Simulation summary

Task: estimate the WC result for Sb2AlAs3 (P-3m1).
Answer: volume 22 Å³/atom

Task: estimate the PBEsol result for InKLi2Cl6 (R-3).
Answer: volume 26 Å³/atom

Q: What does PBEsol give for TiMg2O4 (C2/m)?
A: The volume is 12 Å³/atom.

Q: What does HSE06 give for Sc3LaSe4O4 (C2)?
A: The volume is 17 Å³/atom.

Task: estimate the MS1 result for AlCd2NO2 (Cmc21).
Answer: volume 14 Å³/atom

Q: What does PBEsol give for Al2In2PAs3 (Cm)?
A: The volume is 25 Å³/atom.

Task: estimate the PET-OMAD-S (machine-learned potential) result for Ga4Ti2Sc (I4/mmm).
Answer: volume 16 Å³/atom

Q: What does PBEsol give for Hg4MgSTe4 (I-4m2) (-0.75% (001) biaxial strain)?
A: The volume is 32 Å³/atom.